Simulation summary

At the DFT (r2SCAN) level, Al on Hf's site next to Y on Hf's site in HfO2 in Pca21 (remark: the host may rearrange around Al_Hf–Y_Hf(+2); the host may rearrange around Al_Hf–Y_Hf(+1)) shows a charge-state transition level (+/2+) referenced to the VBM of -0.17 eV.